Calculated properties

According to r2SCAN+rVV10, the band of the antisymmetric deformation of SiH3 bonded to Ge (4 modes per cell) at the reacting site after the step Si2H6(g) → SiH3* + SiH3* (at neighbouring atoms of two dimers in one row (bare Ge and bare Ge)) on otherwise H-passivated Si(001)-(2×1) surface (2.4 nm² surface cell) (remark: the product may have lower forms) has a lower end of the band's harmonic frequency range of 931 cm⁻¹, a ν̃_harm of the band's highest-wavenumber component of 943 cm⁻¹, a harmonic wavenumber for polarization perpendicular to the surface of 943 cm⁻¹ and a harmonic frequency ω as probed by a surface-parallel IR field of 935 cm⁻¹.
According to r2SCAN+rVV10, the band of the O-H stretch of OH bonded to Si (2 modes per cell) at the reacting site before the step O-H* + SiH3(NiPr2) → O-SiH3* + HNiPr2 on amorphous SiO2 with 4.1 OH per nm² (1.5 nm² cell) (remark: such values missed their lab check in r2SCAN+rVV10; one small patch, and a learned potential made the glass) has a lower end of the band's harmonic frequency range of 3844 cm⁻¹, a ν̃_harm of the band's highest-wavenumber component of 3851 cm⁻¹, a harmonic wavenumber for polarization perpendicular to the surface of 3850 cm⁻¹ and a harmonic frequency ω as probed by a surface-parallel IR field of 3845 cm⁻¹.
According to r2SCAN+rVV10, the band of the antisymmetric C-H stretch of CH3 bonded to N (the higher in wavenumber of 2 such; 3 modes per cell) at the reacting site after the step N-H* + Hf(NMe2)4 → N-Hf(NMe2)3* + HNMe2 on NH2/NH-terminated β-Si3N4(0001) (6.0 NH2 nm⁻², 6.0 NH nm⁻²) (1.5 nm² surface cell) (remark: such values missed their lab check in r2SCAN+rVV10; the product may have lower forms) has a lower end of the band's harmonic frequency range of 3059 cm⁻¹ and a ν̃_harm of the band's highest-wavenumber component of 3076 cm⁻¹.